DFT results

crystal  space group  case  method  remark  result  lab value
AlInO3  R3c, no. 161  -  LDA  -  average volume per atom 10.0 Å³/atom  -
KBiO2  R-3m  at 7.5 GPa  HSE06@PBE  -  theoretical Eg 1.90 eV  -
Cd3Pt3Sn2  Pm, no. 6  biaxially strained by -3% in the (001) plane  MACE-MPA-0 (machine-learned potential)  -  E_strained − E_unstrained 10.01 meV atom⁻¹; mean in-plane normal stress in the tension-positive convention -2.612 GPa  -
tetra-auricupride (AuCu)  -  -  PBEsol  -  density of electronic states g(E) within roughly 0.2 eV on either side of the Fermi level 0.317 states/eV per atom; average electron speed at the Fermi level 10.27 10⁵ m/s  -
Ti3Cu2Al2  I4mm  -1.5% biaxial strain in the (001) plane  MACE-MPA-0 (machine-learned potential)  -  average volume per atom 14.7 Å³/atom  -
YSc4GaN6  Cm  -  HSE06  -  theoretical Eg 1.48 eV  -
orthorhombic tridymite (silicon(IV) oxide)  C2221, no. 20  -  vdW-DF-cx  doubtful: it includes the strain energy of another functional's geometry  formation enthalpy -2.64 eV atom⁻¹  SiO2 (alpha quartz, P3121): formation enthalpy = -910.94 kJ/mol
HfTiN2  P4/mmm  +1% biaxial strain in the (100) plane  WC  -  density of electronic states g(E) within roughly 0.2 eV on either side of the Fermi level 0.403 states/eV per atom; average electron speed at the Fermi level 7.461 10⁵ m/s  -